Simulation summary

PBEsol run on AgCuNiSn [Pmn21], (100) surface, 8.7 Å thick layer finished: work function Φ = 4.63 eV
PET-OMat-S (machine-learned potential) run on Nb3CN2 [C2/m] finished: lowest optical-branch frequency at the BZ center (negative for an imaginary mode) = 104.6 cm-1
vdW-DF run on MnZn3 [P63/mmc], (0001) surface, 4.3 Å film finished: work function Φ = 3.91 eV
r2SCAN+rVV10 run on NiO8ICl [R3] finished: highest spin magnetic moment among all atomic sites = 1.658 μB
PBE run on Nb2W2SSe7 [P3m1], v_Se[0] center (site 4 of 7), 48-atom supercell finished: density of states within about 0.4 eV of the Fermi energy = 0.332 states/eV per atom
PBE+D3(BJ) run on Si2Se3S [P1] finished: mass per unit volume = 3.412 g cm⁻³, mean nearest-neighbour (NN) spacing = 2.222 angstrom, unit cell dimension a = 5.708 angstrom, cell length b = 5.752 angstrom, unit-cell edge length c = 6.283 angstrom, mean Se–neighbor distance (2 nearest neighbors) = 2.291 angstrom
PBE run on wurtzite magnesium telluride, v_Te[0] center, Mg-rich limit, 36-atom supercell finished: E_form = 1.85 eV
PBEsol run on rutile-type ruthenium(IV) oxide, (001) surface, 4.6 Å thick layer finished: density of states within about 0.2 eV of the Fermi energy = 0.693 states/eV per atom
WC run on monoclinic HfO2 [P21/c], (010) surface, 10.3 Å film (remark: doubtful: it includes the strain energy of another functional's geometry) finished: surface energy γ = 2.75 J m⁻²
WC run on SnS (tin monosulfide) [Pnma], (110) surface, 5.6 Å thick layer finished: computed direct band gap = 1.147 eV; vs observed: bulk SnS (orthorhombic, Pnma): smallest direct gap = 1.3 eV (bulk)
PBEsol run on HfTiN [Cmmm] finished: V/N = 13.5 Å3/atom
PET-OMAD-S (machine-learned potential) run on Hf2CN [P-3m1], (10-10) surface, 10.9 Å thick layer finished: surface energy γ = 2.34 J m⁻²